1. ScGe2TaO8 (I-4, #82), point defect v_{O}^{×} (site 2 of 2), 24-atom cell: DD-r2SCANH calculated widest gap near the Fermi level 4.130 eV, calculated gap between filled and empty levels 4.130 eV